boron nitride (BN) (space group P6$_3$/mmc) | AFQMC on cohesion (against r2SCAN) | change in cohesive energy on going from DFT to auxiliary-field QMC: -0.09 eV per atom
LiBe$_2$AlO$_4$ (space group R3m) | AFQMC on cohesion (against r2SCAN) | change in cohesive energy on going from DFT to auxiliary-field QMC: -0.04 eV per atom
AgScS$_2$ (space group I4$_1$md) | AFQMC on cohesion (against r2SCAN) | change in cohesive energy on going from DFT to auxiliary-field QMC: -0.02 eV per atom
molybdenum dinitride (MoN$_2$) (space group P$\bar{6}$m2) | AFQMC on cohesion (against r2SCAN) | change in cohesive energy on going from DFT to auxiliary-field QMC: 0.29 eV per atom
Mg3BN3 (space group P63/mmc) | AFQMC on cohesion (against r2SCAN) | change in cohesive energy on going from DFT to auxiliary-field QMC: -0.12 eV per atom
ordered Sr$_{0.5}$Ca$_{0.5}$S (space group Pmmn) | AFQMC on cohesion (against r2SCAN) | change in cohesive energy on going from DFT to auxiliary-field QMC: -0.04 eV per atom
LiPN$_2$ (space group Pna2$_1$) | AFQMC on cohesion (against r2SCAN) | change in cohesive energy on going from DFT to auxiliary-field QMC: 0.06 eV per atom
Be$_4$P$_2$S (space group I$\bar{4}$m2) | AFQMC on cohesion (against r2SCAN+rVV10) | change in cohesive energy on going from DFT to auxiliary-field QMC: -0.19 eV per atom
yttrium oxide carbodiimide (Y$_2$O$_2$(CN$_2$)) (space group Immm) | AFQMC on cohesion (against r2SCAN) | change in cohesive energy on going from DFT to auxiliary-field QMC: 0.02 eV per atom
Mg3MoO6 (space group R3) | AFQMC on cohesion (against r2SCAN) | change in cohesive energy on going from DFT to auxiliary-field QMC: -0.06 eV per atom
beryllium monoxide (BeO) (space group F$\bar{4}$3m) | AFQMC on cohesion (against r2SCAN) | change in cohesive energy on going from DFT to auxiliary-field QMC: -0.14 eV per atom